| Formula | Space group | Case | Functional | Result |
|---|---|---|---|---|
| Ti3InN | Pm-3m | -0.8% uniaxial strain along [001] | HSE | volume 14.5 Å³ per atom |
| LaSb2 (lanthanum diantimonide) | P4/nmm | - | HSE | DOS near E_F (about ±0.4 eV) 0.587 states/eV per atom |